Calculated properties

Task: estimate the r²SCAN result for interstitial I in Pd [Fm-3m] (another low site, I next to 7 Pd, 1.79 Å from the nearest ideal Pd site) (remark: not checked against measurements; run without spin, though r2SCAN would give the crystal moments; the small cell strains the interstitial, raising its energy).
Answer: relative energy (above r2SCAN's most stable site, which has I next to 10 Pd, host Pd displaced off the lattice sites; without zero-point energy) 0.09 eV